Computed values

tetragonal RuRh₂Pt(100) [I4/mmm], d_slab = 9.5 Å
functional: HISS+SOC
computed band gap: 0.00 eV

rhombohedral Cd₄SnS₃Te₂(112̄0) [R3m], d_slab = 4.1 Å
functional: GGA-PBEsol
computed band gap: 1.96 eV

tetragonal Ag₂MoTe₄ [P4̄2m]
functional: SG4
computed band gap: 0.00 eV

orthorhombic La₄NiPdN₄ [Cmmm]
functional: PBEsol+DMFT
computed band gap: 0.00 eV